First-principles data

## Li2GaAlO4 (C2/m)
GGA-PBE results
remark: doubtful: it includes the strain energy of another functional's geometry
energy of formation: -2.33 eV per atom

## Cs2CaZnBr6 (Fm-3m)
PET-MAD-S 1.6 (machine-learned potential) results
energy of formation: -1.95 eV per atom

## GeHfO4 (P63mc)
MACE-MPA-0+D3(BJ) (machine-learned potential) results
energy of formation: -2.57 eV per atom

## AsPS3 (P21/c), two-dimensional crystal, 1 layer thick
PET-OMat-S+D3(BJ) (machine-learned potential) results
energy of formation: -0.14 eV per atom

## Zr4CN3 (Pm-3m)
PET-OMat-S (machine-learned potential) results
energy of formation: -1.62 eV per atom

## HfZr2N3 (I4/mmm)
PET-MAD-S 1.6 (machine-learned potential) results
energy of formation: -1.96 eV per atom

## In3Ga2AlN6 (P3m1)
GGA-PBE results
remark: doubtful: it includes the strain energy of another functional's geometry
energy of formation: -0.21 eV per atom

## SrPbHfZrO6 (R3m)
GGA-PBE results
energy of formation: -2.93 eV per atom

## LiBi7SbInTe14 (Pm)
PBE+D3(BJ) results
energy of formation: -0.27 eV per atom

## FeCo8Se4S4 (I4/mmm)
GGA-PBE results
remark: doubtful: it includes the strain energy of another functional's geometry
energy of formation: -0.32 eV per atom

## Zr3S2Se2Te2 (C2)
rVV10 results
energy of formation: -1.27 eV per atom

## WMoSe4 (C2/m)
MACE-MPA-0 (machine-learned potential) results
remark: doubtful: it includes the strain energy of another functional's geometry
energy of formation: -0.58 eV per atom

## Al5Ga3P7Sb (Cm)
GGA-PBE results
energy of formation: -0.46 eV per atom

## Fe2Ni2B3 (C2/c)
GGA-PBEsol results
energy of formation: -0.28 eV per atom

## GeSiO4 (Cmmm)
r²SCAN results
energy of formation: -2.33 eV per atom

## ordered Si0.5Ge0.5 (P-3m1)
r²SCAN results
remark: doubtful: it includes the strain energy of another functional's geometry
energy of formation: 0.03 eV per atom

## YSc2AlN4 (Pmm2)
GGA-PBEsol results
energy of formation: -1.68 eV per atom

## Al3InGa2Se4S2 (Cm)
PET-OMat-S+D3(BJ) (machine-learned potential) results
energy of formation: -0.65 eV per atom

## ZrTiSiGe (Pm)
PW91 results
remark: doubtful: it includes the strain energy of another functional's geometry
energy of formation: -0.72 eV per atom

## GaAlNP (Pmc21)
PET-OMAD-S (machine-learned potential) results
energy of formation: -0.60 eV per atom

## wurtzite MgTe (P63mc)
r²SCAN results
remark: doubtful: it includes the strain energy of another functional's geometry
energy of formation: -1.06 eV per atom
observed: formation enthalpy = -208 kJ/mol (wurtzite (B4), 298 K)

## AlInSc2O6 (R3)
GGA-PBEsol results
energy of formation: -2.98 eV per atom

## TiMoC (P3m1)
GGA-PBE results
remark: doubtful: it includes the strain energy of another functional's geometry
energy of formation: -0.49 eV per atom

## HfN (hafnium nitride) (P63/mmc)
GGA-PBEsol results
energy of formation: -1.95 eV per atom
observed: HfN (Fm-3m): formation enthalpy = -369.2 kJ/mol (298.15 K)